| compound | space group | system | theory | ΔE vs. competing-phase mixture (PBEsol) [meV/atom] |
|---|---|---|---|---|
| TlLuSe$_{2}$ | R$\bar{3}$m | compare: mixture | PBEsol against the same mixture | -60 |
| NiBi$_{3}$ | Pnma | compare: mixture | PBEsol against the same mixture | -31 |
| CeMgF$_{6}$ | Fm$\bar{3}$m | compare: mixture | PBEsol against the same mixture | 13 |
| NaBaFe$_{2}$O$_{6}$ | P4/mmm | compare: mixture | PBEsol against the same mixture | 138 |
| SrAlO(BO3) | P212121 | compare: mixture | PBEsol against the same mixture | 33 |
| RbScSiO$_{4}$ | I$\bar{4}$ | compare: mixture | PBEsol against the same mixture | 27 |
| UMo$_{4}$Ir$_{15}$ | R$\bar{3}$m | compare: mixture | PBEsol against the same mixture | 38 |
| ordered LaSb$_{0.5}$As$_{0.5}$ | R$\bar{3}$m | compare: mixture | PBEsol against the same mixture | 13 |
| Ru$_{4}$Pt$_{4}$Sb | Cmmm | compare: mixture | PBEsol against the same mixture | 45 |
| K$_{8}$Li$_{8}$Cd$_{3}$S$_{11}$ | I$\bar{4}$m2 | compare: mixture | PBEsol against the same mixture | 37 |
| Mg$_{5}$Ir$_{2}$Pt | I4$_{1}$/amd | compare: mixture | PBEsol against the same mixture | 45 |